DFT results

1. MgCo10Zn4Si5(122) slab (P4/m), slab: large: learned potential, on a structure that it relaxed and DFT didn't hydrogen adsorption energy predicted by a machine-learning interatomic potential on a structure optimised by the potential rather than by DFT -0.68 eV
2. ScAu2Al(0001) slab (P6_3/mmc), slab: large: learned potential, on a structure that it relaxed and DFT didn't hydrogen adsorption energy predicted by a machine-learning interatomic potential on a structure optimised by the potential rather than by DFT -0.63 eV, sulfur adsorption energy predicted by a machine-learning interatomic potential on a structure optimised by the potential rather than by DFT -3.55 eV, hydrogen adsorption energy minus sulfur adsorption energy from a machine-learning force field (MLFF), on an MLFF-optimised structure not optimised by DFT 2.92 eV
3. Ir8B8I(001) slab (C2/m): learned potential, on a structure that it relaxed and DFT didn't hydrogen adsorption energy predicted by a machine-learning interatomic potential on a structure optimised by the potential rather than by DFT -0.14 eV, sulfur adsorption energy predicted by a machine-learning interatomic potential on a structure optimised by the potential rather than by DFT -0.50 eV, chlorine adsorption energy predicted by a machine-learning interatomic potential on a structure optimised by the potential rather than by DFT -0.77 eV
4. Ir3PdSn4(100) slab (P2_1/c), slab: large: learned potential, on a structure that it relaxed and DFT didn't hydrogen adsorption energy predicted by a machine-learning interatomic potential on a structure optimised by the potential rather than by DFT -0.51 eV, sulfur adsorption energy predicted by a machine-learning interatomic potential on a structure optimised by the potential rather than by DFT -0.69 eV, hydrogen adsorption energy minus sulfur adsorption energy from a machine-learning force field (MLFF), on an MLFF-optimised structure not optimised by DFT 0.18 eV
5. ScAu2Ga(110) slab (P4/mmm), slab: large: learned potential, on a structure that it relaxed and DFT didn't hydrogen adsorption energy predicted by a machine-learning interatomic potential on a structure optimised by the potential rather than by DFT 0.15 eV, sulfur adsorption energy predicted by a machine-learning interatomic potential on a structure optimised by the potential rather than by DFT -1.67 eV, hydrogen adsorption energy minus sulfur adsorption energy from a machine-learning force field (MLFF), on an MLFF-optimised structure not optimised by DFT 1.82 eV
6. TmNi2Ge2 (I4/mmm), (103) surface: learned potential, on a structure that it relaxed and DFT didn't hydrogen adsorption energy predicted by a machine-learning interatomic potential on a structure optimised by the potential rather than by DFT -0.03 eV, sulfur adsorption energy predicted by a machine-learning interatomic potential on a structure optimised by the potential rather than by DFT -1.88 eV, hydrogen adsorption energy minus sulfur adsorption energy from a machine-learning force field (MLFF), on an MLFF-optimised structure not optimised by DFT 1.85 eV
7. ScAlTe(001) slab (P4/nmm), slab: large: learned potential, on a structure that it relaxed and DFT didn't hydrogen adsorption energy predicted by a machine-learning interatomic potential on a structure optimised by the potential rather than by DFT -0.39 eV, sulfur adsorption energy predicted by a machine-learning interatomic potential on a structure optimised by the potential rather than by DFT -1.00 eV, hydrogen adsorption energy minus sulfur adsorption energy from a machine-learning force field (MLFF), on an MLFF-optimised structure not optimised by DFT 0.61 eV
8. Pr2CuGe6(221) slab (C2/m): learned potential, on a structure that it relaxed and DFT didn't hydrogen adsorption energy predicted by a machine-learning interatomic potential on a structure optimised by the potential rather than by DFT -0.28 eV, sulfur adsorption energy predicted by a machine-learning interatomic potential on a structure optimised by the potential rather than by DFT -2.05 eV, hydrogen adsorption energy minus sulfur adsorption energy from a machine-learning force field (MLFF), on an MLFF-optimised structure not optimised by DFT 1.76 eV
9. Sc2BC2 (I4/mmm), (001) surface: learned potential, on a structure that it relaxed and DFT didn't hydrogen adsorption energy predicted by a machine-learning interatomic potential on a structure optimised by the potential rather than by DFT 0.10 eV, adsorption energy of CO predicted by a machine-learned interatomic potential on its own optimized structure, with no DFT optimization -1.87 eV, H adsorption energy minus CO adsorption energy from a machine-learned potential (geometry optimised with that potential, not DFT) 1.97 eV
10. Ti3ZnGa8(113) slab (P4/mmm), slab: large: learned potential, on a structure that it relaxed and DFT didn't hydrogen adsorption energy predicted by a machine-learning interatomic potential on a structure optimised by the potential rather than by DFT -0.11 eV, nitrogen adsorption energy predicted by a machine-learning interatomic potential on a structure optimised by the potential rather than by DFT -0.14 eV, hydrogen adsorption energy minus nitrogen adsorption energy from a machine-learning force field (MLFF), on an MLFF-optimised structure not optimised by DFT 0.03 eV
11. Zr3TiC2N2(01-18) slab (R-3m), slab: large: learned potential, on a structure that it relaxed and DFT didn't hydrogen adsorption energy predicted by a machine-learning interatomic potential on a structure optimised by the potential rather than by DFT -0.13 eV, nitrogen adsorption energy predicted by a machine-learning interatomic potential on a structure optimised by the potential rather than by DFT -0.29 eV, hydrogen adsorption energy minus nitrogen adsorption energy from a machine-learning force field (MLFF), on an MLFF-optimised structure not optimised by DFT 0.17 eV
12. Pd5AlTe2 (I4/mmm), (001) surface: learned potential, on a structure that it relaxed and DFT didn't hydrogen adsorption energy predicted by a machine-learning interatomic potential on a structure optimised by the potential rather than by DFT 0.05 eV, adsorption energy of SH predicted by a machine-learned interatomic potential on its own optimized structure, with no DFT optimization 0.42 eV, H adsorption energy minus SH adsorption energy from a machine-learned potential (geometry optimised with that potential, not DFT) -0.37 eV
13. CoRuSi2(100) slab (P2_1): learned potential, on a structure that it relaxed and DFT didn't hydrogen adsorption energy predicted by a machine-learning interatomic potential on a structure optimised by the potential rather than by DFT -0.28 eV
14. Ni6AuGe(112) slab (P4/mmm), slab: large: learned potential, on a structure that it relaxed and DFT didn't hydrogen adsorption energy predicted by a machine-learning interatomic potential on a structure optimised by the potential rather than by DFT -0.67 eV, sulfur adsorption energy predicted by a machine-learning interatomic potential on a structure optimised by the potential rather than by DFT -1.81 eV, chlorine adsorption energy predicted by a machine-learning interatomic potential on a structure optimised by the potential rather than by DFT -1.40 eV
15. MgRu(001) slab (P4/nmm): learned potential, on a structure that it relaxed and DFT didn't hydrogen adsorption energy predicted by a machine-learning interatomic potential on a structure optimised by the potential rather than by DFT -0.09 eV, adsorption energy of CO predicted by a machine-learned interatomic potential on its own optimized structure, with no DFT optimization -0.23 eV, H adsorption energy minus CO adsorption energy from a machine-learned potential (geometry optimised with that potential, not DFT) 0.14 eV
16. TiTa2C3(11-20) slab (P-3m1), slab: large: learned potential, on a structure that it relaxed and DFT didn't hydrogen adsorption energy predicted by a machine-learning interatomic potential on a structure optimised by the potential rather than by DFT -0.98 eV
17. MnNb11As2Te14(001) slab (Pm), slab: large: learned potential, on a structure that it relaxed and DFT didn't hydrogen adsorption energy predicted by a machine-learning interatomic potential on a structure optimised by the potential rather than by DFT -0.56 eV, nitrogen adsorption energy predicted by a machine-learning interatomic potential on a structure optimised by the potential rather than by DFT -0.67 eV, hydrogen adsorption energy minus nitrogen adsorption energy from a machine-learning force field (MLFF), on an MLFF-optimised structure not optimised by DFT 0.12 eV
18. MgFeIr(001) slab (P4/nmm): learned potential, on a structure that it relaxed and DFT didn't hydrogen adsorption energy predicted by a machine-learning interatomic potential on a structure optimised by the potential rather than by DFT -0.12 eV
19. W3Si (P4/nmm), (001) surface: learned potential, on a structure that it relaxed and DFT didn't hydrogen adsorption energy predicted by a machine-learning interatomic potential on a structure optimised by the potential rather than by DFT -0.46 eV
20. Ni2TiGe(11-20) slab (P6_3/mmc): learned potential, on a structure that it relaxed and DFT didn't hydrogen adsorption energy predicted by a machine-learning interatomic potential on a structure optimised by the potential rather than by DFT -0.87 eV, adsorption energy of OH predicted by a machine-learned interatomic potential on its own optimized structure, with no DFT optimization -1.27 eV, H adsorption energy minus OH adsorption energy from a machine-learned potential (geometry optimised with that potential, not DFT) 0.40 eV
21. Ir3PtSb4(10-10) slab (P6_3/mmc), slab: large: learned potential, on a structure that it relaxed and DFT didn't hydrogen adsorption energy predicted by a machine-learning interatomic potential on a structure optimised by the potential rather than by DFT -0.44 eV, sulfur adsorption energy predicted by a machine-learning interatomic potential on a structure optimised by the potential rather than by DFT -0.52 eV, hydrogen adsorption energy minus sulfur adsorption energy from a machine-learning force field (MLFF), on an MLFF-optimised structure not optimised by DFT 0.08 eV
22. Ta2MoN5(110) slab (Cmcm): learned potential, on a structure that it relaxed and DFT didn't hydrogen adsorption energy predicted by a machine-learning interatomic potential on a structure optimised by the potential rather than by DFT -0.65 eV, adsorption energy of OH predicted by a machine-learned interatomic potential on its own optimized structure, with no DFT optimization -0.70 eV, H adsorption energy minus OH adsorption energy from a machine-learned potential (geometry optimised with that potential, not DFT) 0.05 eV
23. Zr8Ti4In4C6Bi3As (P-3m1), (0001) surface, slab: large: learned potential, on a structure that it relaxed and DFT didn't hydrogen adsorption energy predicted by a machine-learning interatomic potential on a structure optimised by the potential rather than by DFT 0.62 eV, adsorption energy of OH predicted by a machine-learned interatomic potential on its own optimized structure, with no DFT optimization 1.26 eV, H adsorption energy minus OH adsorption energy from a machine-learned potential (geometry optimised with that potential, not DFT) -0.64 eV
24. Ti2TaC3(100) slab (Cmmm), slab: large: learned potential, on a structure that it relaxed and DFT didn't hydrogen adsorption energy predicted by a machine-learning interatomic potential on a structure optimised by the potential rather than by DFT 0.21 eV